Crystal	Space group	System	Functional	Remark	Result
IrO2 (iridium oxide)	Pa-3, no. 205	+1% biaxial strain in the (111) plane	DFT (PBEsol)	-	energy relative to the unstrained cell 3.622 meV/atom; mean in-plane stress, positive in tension 5.838 GPa
ScGe	Cmcm	+0.5% biaxial strain in the (100) plane	MACE-MPA-0 (machine-learned potential)	-	energy relative to the unstrained cell 0.519 meV/atom; mean in-plane stress, positive in tension 0.857 GPa
Si2VMo2N5	R3m, no. 160	-0.75% uniaxial strain along [0001]	PET-OMAD-S (machine-learned potential)	-	energy relative to the unstrained cell 0.769 meV/atom; uniaxial stress, positive in tension -3.613 GPa
ordered Ga0.25Al0.75N	P-43m, no. 215	-1% biaxial strain in the (001) plane	DFT (r2SCAN)	-	energy relative to the unstrained cell 1.589 meV/atom; mean in-plane stress, positive in tension -3.040 GPa
Al7Cu	C2/m, no. 12	-3.6% biaxial strain in the (001) plane	DFT (r2SCAN)	doubtful	energy relative to the unstrained cell 24.02 meV/atom
FeCo	Cmm2, no. 35	+3% biaxial strain in the (010) plane	DFT (PBEsol)	doubtful	energy relative to the unstrained cell 22.32 meV/atom
Al4Sr	I4/mmm, no. 139	+3% uniaxial strain along [001]	DFT (PBE)	-	energy relative to the unstrained cell 6.067 meV/atom; uniaxial stress, positive in tension 2.868 GPa
Al4ZnMgO8	F-43m, no. 216	+2.25% biaxial strain in the (001) plane	SevenNet-l3i5 (machine-learned potential)	-	energy relative to the unstrained cell 7.172 meV/atom; mean in-plane stress, positive in tension 5.126 GPa